Simulation summary

Within r2SCAN meta-GGA, Au in the symmetric tilt Σ3(111)/[1-10] GB of fcc Cu (preferred segregation site, areal solute density 1/0.66 nm⁻²) is found to have a shortest Au-Cu distance from the solute of 2.59 Å, a Bader charge of the Au solute of -0.58 e and a Voronoi volume of the Au solute of 12.4 Å³.